DFT results

We ran r²SCAN+rVV10 on triclinic C4H4BrCu3N6 in P-1 and found that its effective mass of electrons is 2.10 mₑ.
We ran r2SCAN meta-GGA on NaPaTiO5 in C2/c and found that its effective mass of electrons is 26.00 mₑ.
We ran r²SCAN+rVV10 on monoclinic Cs2AcNpSe4 in P2/m and found that its effective mass of electrons is 0.50 mₑ.
When CuAu-I ordered In0.5Ga0.5As is calculated with r²SCAN+rVV10, the effective mass of electrons is 0.04 mₑ.
When monoclinic Tl2Ge2Se5 in C2/c is calculated with r²SCAN+rVV10, the effective mass of electrons is 1.00 mₑ.
When tetragonal BaYS2F in P4/mmm is calculated with r²SCAN+rVV10, the effective mass of electrons is 0.40 mₑ.
When rhombohedral ordered Cs0.5Rb0.125K0.375H in R-3m is calculated with r²SCAN+rVV10, the effective mass of electrons is 0.53 mₑ.
We ran r2SCAN meta-GGA on orthorhombic EuSbO2Br in Cmcm and found that its effective mass of electrons is 0.66 mₑ.
When LaGeTe3 in P21/c is calculated with r²SCAN+rVV10, the effective mass of electrons is 0.66 mₑ.
We ran r²SCAN+rVV10 on rhombohedral Ag2CdSnBr6 in R3 and found that its effective mass of electrons is 1.00 mₑ.
When orthorhombic CrVO2Cl2 in Pmm2 is calculated with r²SCAN+U+rVV10, the effective mass of electrons is 5.10 mₑ.
When rhombohedral SrTcCl6 in R-3 is calculated with r²SCAN+rVV10, the effective mass of electrons is 6.00 mₑ.
We ran r2SCAN meta-GGA on orthorhombic TiP4O12 in Pbcn and found that its effective mass of electrons is 18.00 mₑ.
When triclinic CuAlBr3Cl in P1 is calculated with r²SCAN+rVV10, the effective mass of electrons is 0.37 mₑ.
We ran r2SCAN meta-GGA on AcP3N6 in Ibam and found that its effective mass of electrons is 0.74 mₑ.
We ran r2SCAN meta-GGA on NpPS4 in I41/acd and found that its effective mass of electrons is 7.50 mₑ.
When monoclinic XeF4 (xenon(IV) fluoride) in P2_1/c is calculated with r²SCAN+rVV10, the effective mass of electrons is 2.60 mₑ.
When C16H10F2N2 in P21/c is calculated with r²SCAN+rVV10, the effective mass of electrons is 3.10 mₑ.
We ran r2SCAN meta-GGA on monoclinic K2PmYO4 in P2/m and found that its effective mass of electrons is 0.73 mₑ.
When trigonal LaCrSeO6 in P-31c is calculated with r²SCAN+U, the effective mass of electrons is 4.20 mₑ.
We ran r²SCAN+rVV10 on tetragonal Ra2Ca2P2O in I4/mmm and found that its effective mass of electrons is 0.32 mₑ.
We ran r²SCAN+rVV10 on C7H7LaN2O8 in P-1 and found that its effective mass of electrons is 6.50 mₑ.
We ran r²SCAN+rVV10 on triclinic C7H6N6O6 in P-1 and found that its effective mass of electrons is 9.70 mₑ.
We ran r²SCAN+U on monoclinic Rb3Ag2UCl9 in C2/m and found that its effective mass of electrons is 6.10 mₑ.